1. a-InGaZnO₄ cooled at a rate of 3 × 10¹² K/s, O atom (of a hydroxyl; neighbours Ga at 1.95 Å (which has 5 O), In at 2.14 Å (6 O); H at 0.982 Å; 0.98 Å from the defect) at interstitial H (charge +1; as a hydroxyl; nearest metals Ga at 2.3 Å, Ga at 2.7 Å, In at 2.8 Å, Zn at 2.9 Å and In at 3.0 Å): r2SCAN (remark: not checked against measurements; a learned potential made the glass; includes a lasting rearrangement of the glass; without the cell's charged background, about 0.2 eV higher per unit of positive charge; with the core hole its sign may differ) initial-state O 1s core-level binding energy shift relative to the O average in the defect-free film 0.22 eV, initial-state contribution to the O 1s binding energy shift, referenced to the same atom with no defect present 0.86 eV